crystal	space group	case	method	remark	result	lab value
Y₃InN₄	Pmmm	-	WC	-	cell volume per atom 13.9 A^3/atom	-
CuAu-ordered Ga2PAs	P-4m2	neutral Cu interstitial, 32-atom cell, from the pure elements	DFT-PBE	doubtful: it includes the strain energy of another functional's geometry	formation enthalpy 2.61 eV	-
Zn2SSe	R3m	(11-20) surface, 3.9 Å film	HSE06@PBE	-	electron affinity 2.99 eV	-
CaMn2O4	Fddd	Co substituting for Mn, 1 in 8	DFT-PBE	-	total spin moment per cell 2 Bohr magnetons; highest spin magnetic moment among all atomic sites 3.494 Bohr magnetons	-
CoCu	C2/m	(100) surface, 20.6 Å film	DFT-PBE	-	calculated bandgap 0.00 eV	-
Cd₅HgS₆	Cm	neutral vacancy on the S sublattice (site 3 of 6), pure-element reservoirs, 24-atom supercell	DFT-PBEsol	-	formation enthalpy 2.75 eV	-
TiTaGe₂Si₂ (110) surface	F222	d_slab = 8.4 Å	DFT (LDA)	-	mean distance to the closest neighbouring atom 2.533 Å; vertical distance between the film's topmost and bottommost nuclei 7.589 Å; smallest interatomic separation 2.495 Å	-
scandium aluminate	R3c	-	DFT-PBEsol	-	formation enthalpy -3.36 eV per atom	-
Ta₂VC₃ (010) surface	Immm	d_slab = 4.4 Å	DFT-r2SCAN	-	surface energy σ 1.72 J m⁻²	-
Cd5Se3Te2	Imm2	(100) surface, 6.8 Å film	PET-OMat-S+D3(BJ) (machine-learned potential)	-	surface energy σ 0.42 J m⁻²	-
PtSeTe (11-20) surface	P3m1	d_slab = 5.9 Å	DFT (LDA)	-	workfunction 5.47 eV	-
SnPb3O4	I4mm	sheet, 2 layers	rev-vdW-DF2	-	direction-averaged hole mass m_h (harmonic mean) 7.793 m_0	-
TiCuAl2	Pmn21	(100) surface, 6.2 Å film	DFT (LDA)	-	electronic DOS in a window of about ±0.2 eV centered on the Fermi energy 0.640 states/eV per atom	-
Si₃Ge₂Sn (11-20) surface	P3m1	6.0 Å layer with hydrogen surface passivation	DFT (LDA)	-	electron affinity 3.13 eV	-
rutile SnO2	P42/mnm	(100) surface, 12.1 Å film	DFT-r2SCAN	-	VBM depth below vacuum 8.43 eV	SnO2 (P42/mnm): ionisation energy = 7.9 eV (valence band maximum relative to vacuum)
Cd₃HgSeTe₃ (11-20) surface	R3m	d_slab = 4.5 Å	DFT-PBEsol	-	mean distance to the closest neighbouring atom 2.685 Å; vertical distance between the film's topmost and bottommost nuclei 2.958 Å; smallest interatomic separation 2.568 Å	-
HgSnSe3	P3m1	sheet, 3 layers	PBE+D3(BJ)	-	electronic DOS in a window of about ±0.2 eV centered on the Fermi energy 0.463 states/eV per atom	-
L12 Fe₃Ge (111) surface	-	d_slab = 6.3 Å	DFT (LDA)	-	highest spin magnetic moment among all atomic sites 2.467 Bohr magnetons	-
CuAl₃ (111) surface	Pm-3m	d_slab = 9.1 Å	DFT-PBEsol	doubtful: it includes the strain energy of another functional's geometry	surface energy σ 0.92 J m⁻²	-
TiHfCN	P4/mmm	(110) surface, 8.9 Å film	DFT-r2SCAN	-	electronic DOS in a window of about ±0.2 eV centered on the Fermi energy 0.241 states/eV per atom	-
ZrTiW12	Cmmm	-	MACE-MPA-0 (machine-learned potential)	-	polycrystalline shear modulus in the Voigt-Reuss-Hill approximation 114.3 GPa; isotropic Young's modulus in the Voigt–Reuss–Hill (VRH) scheme 303.4 GPa; ω_max(Γ) of the simulation cell 244.1 cm^-1; ΔE_mix vs. Fmmm TiW₆ and Fmmm ZrW₆ -2.210 meV atom⁻¹; Voigt-Reuss-Hill Poisson ratio ν_VRH 0.327; polycrystalline P-wave velocity 5.120 km/s	-
Ga₃Te₂S	C2/m	-	DFT (LDA)	-	electron band mass 0.29 m_0	-
orthorhombic tantalum nickel selenide	-	sheet, N = 2 layers	PBE+D3(BJ)	-	cleavage energy 0.52 J m⁻²	-
ordered In₀.₈Ga₀.₂As (11-20) surface	R3m	d_slab = 4.2 Å	WC	-	VBM depth below vacuum 5.14 eV	-
ZrTa₂C₃	I4/mmm	-	MACE-MPA-0 (machine-learned potential)	-	formation enthalpy -0.75 eV per atom	-
In₃GaN₃As	Cm	S dopant on a N site (site 1 of 3), with 16.7% sulfur and +1% equibiaxial strain parallel to (11-20) in the ordered crystal's frame	DFT-PBEsol	-	lattice parameter along the a axis 6.245 Å; cell length b 3.612 Å; length of lattice vector c 12.43 Å; ⟨d_NN⟩ (dopant site, 4-fold coordination) 2.532 Å; relative change in volume per atom 2.440 %	-
MgCdSn₂O₆	R3	Al dopant on a Cd site, 1/4 substitution	DFT-PBE	doubtful: it includes the strain energy of another functional's geometry	energy of substitution -2.60 eV	-
ordered Hf₀.₅Ti₀.₅Si	P2₁/m	neutral Hf self-interstitial, pure-element reservoirs, 32-atom supercell	DFT-PBE	-	formation enthalpy 4.66 eV	-
WSiC₂ (11-20) surface	R3m	d_slab = 4.7 Å	DFT-PBE	-	mean distance to the closest neighbouring atom 1.879 Å; vertical distance between the film's topmost and bottommost nuclei 3.291 Å; smallest interatomic separation 1.812 Å	-
GaTeCl	Pnnm	-	DFT (LDA)	-	electron band mass 0.26 m_0	-
α-zirconium monosilicide (001) surface	-	d_slab = 7.9 Å	WC	-	electronic DOS in a window of about ±0.2 eV centered on the Fermi energy 0.904 states/eV per atom	-
ZrTiN	Cmmm	(010) surface, 7.7 Å film	PET-OMAD-S (machine-learned potential)	-	surface energy σ 2.36 J m⁻²	-